First-principles data

Formula	System	Theory	Remark	Result
dissociation of adsorbed MoO2Br2 into adsorbed MoOBr2 and O on B-precovered Mo(321) (16.2 B atoms per nm²)	lateral cell area: 1.11 nm²	rev-vdW-DF2	this method missed its lab check on clean surfaces' barriers; the barrier may be too high, as the path starts above the reactants' lowest state; the surface itself rearranges; the layer rearranges into a higher form than its reference, and a lower one may exist; the search may have missed a lower arrangement of the layer; a lower path, on which other bonds change too, may exist; further bonds break past the saddle	transition-state energy referenced to the vapor-phase reactant -2.55 eV; coverage-induced shift of the transition-state energy from its clean-surface value, both relative to the gas phase 3.70 eV
the reaction Ir(MeCp)(chd)* → Ir(cyclo[C(CH2)CHCHCHCH])(chd)* + H* on Ir(211) precovered with 7.7 CO per nm²	1.82 nm² cell, chd: 1,3-cyclohexadiene	optB88-vdW//rev-vdW-DF2	the same calculation in rev-vdW-DF2 missed its lab check on clean surfaces' barriers; any barrier to entering the layer is left out	transition-state energy referenced to the vapor-phase reactant -0.99 eV
reaction Rh(C2H4)2(Cp)* → Rh(cyclo[CCHCHCHCH])(C2H4)2* + H* on Rh(211) precovered with 11.2 H per nm²	lateral cell area: 1.78 nm²	RPBE//rev-vdW-DF2	-	transition-state energy referenced to the vapor-phase reactant 1.58 eV
dissociation of adsorbed MoI4 into MoI3* and I* on Si-terminated Mo3Si(110) bearing 7.4 CH3 per nm²	lateral cell area: 1.35 nm²	rev-vdW-DF2	this method missed its lab check on clean surfaces' barriers; the layer has a lower arrangement that the search missed; the layer rearranges into a higher form than its reference, and a lower one may exist; any barrier to entering the layer is left out; only an estimate, as no saddle converged	transition-state energy referenced to the vapor-phase reactant 0.09 eV
Si2H6(ad) → SiH3SiH2(ad) + H(ad) on RuSi(110) (CsCl prototype, Ru/Si-terminated) with TMM precoverage 2.1 nm⁻²	0.97 nm² cell, tmm: trimethylenemethane	optB88-vdW//rev-vdW-DF2	the same calculation in rev-vdW-DF2 missed its lab check on clean surfaces' barriers	transition-state energy referenced to the vapor-phase reactant -1.92 eV; coverage-induced shift of the transition-state energy from its clean-surface value, both relative to the gas phase 0.09 eV
HCOOH* → HCO* + OH* on CH2CHCHCH2-precovered Ru(0001) (2.0 CH2CHCHCH2/nm²)	lateral cell area: 1.02 nm²	rev-vdW-DF2	this method missed its lab check on clean surfaces' barriers; any barrier to entering the layer is left out	transition-state energy referenced to the vapor-phase reactant -0.51 eV
the reaction Co(CO)3(NO)* → Co(CO)3* + NO* on Co/Si-terminated CoSi(100) precovered with 4.3 I per nm²	1.17 nm² cell	RPBE//rev-vdW-DF2	any barrier to entering the layer is left out; the top lies below the separated reactants or products	transition-state energy referenced to the vapor-phase reactant 0.78 eV
reaction AlH3(N(CH3)3)* → AlH2(N(CH3)3)* + H* on Al-terminated θ-CuAl2(001) precovered with 6.2 I per nm²	lateral cell area: 1.46 nm²	rev-vdW-DF2	this method missed its lab check on clean surfaces' barriers; any barrier to entering the layer is left out	transition-state energy referenced to the vapor-phase reactant -0.45 eV
reaction Ni(dmap)2* → Ni(CH3N(CH3)CH2C(CH3)O)(dmap)* + H* on Al/Ni-terminated NiAl(110) precovered with 11.0 H per nm²	1.64 nm² cell, dmap: 1-dimethylamino-2-propoxide	RPBE//rev-vdW-DF2	the saddle has no imaginary mode on a rigid slab; any barrier to entering the layer is left out	transition-state energy referenced to the vapor-phase reactant 1.95 eV
reaction Si2Cl6* → 2 SiCl3* on Ni/Si-terminated NiSi(111) precovered with 7.8 Ni per nm²	lateral cell area: 1.16 nm²	rev-vdW-DF2	this method missed its lab check on clean surfaces' barriers; the path may rise further; only an estimate, as no saddle converged; the top lies below the separated reactants or products	transition-state energy referenced to the vapor-phase reactant -1.19 eV